According to DFT (PBEsol), the In5 S7 (110) surface (space group C2/m) (7.2 Å thick layer) has a calculated energy band gap of 0.25 eV.

At the r2SCAN meta-GGA level, the Au1 Cu1 Zn2 (100) surface (space group Pmmn) (6.6 Å thick layer) shows an average nearest-neighbor distance of 2.624 angstrom, a height difference between the highest and lowest nuclei in the film of 4.610 angstrom and a minimum interatomic distance of 2.602 angstrom.

According to PET-OMat-S (machine-learned potential), the neutral Vac_Ta defect (site 1 of 2) in C5 Ta3 V2 (space group R-3m) (pure-element reservoirs, 40-atom supercell) has an energy of formation of 3.81 eV.

According to WC, the Ba1 Ge1 Pd1 (001) surface (space group P213) (10.1 Å thick layer) (remark: doubtful: it includes the strain energy of another functional's geometry) has a surface formation energy of 1.04 J/m^2.

According to DFT-LDA, Cu1 V5 (space group Cmmm) has an electronic DOS in a window of about ±0.2 eV centered on the Fermi energy of 1.217 states/eV per atom.

According to r2SCAN meta-GGA, the (110) surface of Zr3Mn2Zn (space group P4/mmm) (9.0 Å film) has a magnetization M of 0.44 μB per atom.

According to HSE03, the Tl_In defect (next to 4 In and 2 Se) in diindium selenide (space group C2/m) (1 out of 16) has an electronic DOS in a window of about ±0.4 eV centered on the Fermi energy of 0.157 states/eV per atom.

At the DFT (PBEsol) level, Se substituting for N (site 3 of 5) in Hf3Nb4C2N5 (space group P1) (1 in 10) shows an electronic DOS in a window of about ±0.4 eV centered on the Fermi energy of 0.346 states/eV per atom.